Computed values

Task: estimate the rev-vdW-DF2 result for the reaction Ir(acac)(CO)2* + O* → Ir(CH3C(O)CHC(CH2)O)(CO)2* + OH* on Ir(100) (acac: acetylacetonate) (remark: this method missed its lab check; no saddle was found on the path).
Answer: Ea along the proposed path (from separately adsorbed reactants) 0.72 eV